Simulation summary

Cd4 N7 Ti8 (P$\bar{3}$m1, #164), face: (0 1 5) by GGA-PBEsol => share of the equilibrium shape on {015} 46 %